Calculations on CaCuSi2 (#63) with HSE06 hybrid DFT yield a calculated band-gap energy of 0.00 eV.
With SOGGA, we obtain for a (001) slab of Au5Ag2In3 (#15) (thickness t = 10.3 Å) a calculated band-gap energy of 0.00 eV.
Calculations on a (101) slab of La2Hf2O5Se2 (#139) (thickness t = 12.0 Å) with HISS+SOC yield a calculated band-gap energy of 2.94 eV.
With r2SCAN meta-GGA, we obtain for Ta2Mo9 (#2) a calculated band-gap energy of 0.00 eV.
With HSE06+D3(BJ), we obtain for ScBi7O4S8 (#107) a calculated band-gap energy of 1.15 eV.
With vdW-DF3-opt2, we obtain for a thin film exposing the (100) face of BaMg2Ge2 (~9 Å thick, outermost Mg replaced by Zn) a calculated band-gap energy of 0.00 eV.
With DFT-LDA, we obtain for a (110) slab of InNiSb (#216) (thickness t = 4.4 Å) a calculated band-gap energy of 0.00 eV.
Calculations on a (11-20) slab of CoNiCu6 (#156) (thickness t = 5.0 Å) with HSE06 hybrid DFT yield a calculated band-gap energy of 0.00 eV.
Calculations on a (10-10) slab of SrAu2Cu (#166) (thickness t = 10.2 Å) with HISS yield a calculated band-gap energy of 0.00 eV.
Calculations on a thin film exposing the (100) face of YZnSn2 (~9 Å thick, outermost Sn replaced by Si) with HSE06 hybrid DFT yield a calculated band-gap energy of 0.00 eV.
With HISS, we obtain for HfAgGe2 (#129) a calculated band-gap energy of 0.00 eV.
Calculations on BaZnO2 (#63) with HSE06 hybrid DFT yield a calculated band-gap energy of 3.88 eV.
With MGGAC, we obtain for BaMgAl (P4/nmm) a calculated band-gap energy of 0.00 eV.
With HSE06 hybrid DFT, we obtain for Al8P5Bi3 (#6) a calculated band-gap energy of 0.53 eV.
Calculations on CdHg2SeTe2 (#44) with HISS+SOC yield a calculated band-gap energy of 0.28 eV.
Calculations on AlPt5P (P4/mmm) with revTPSS yield a calculated band-gap energy of 0.00 eV.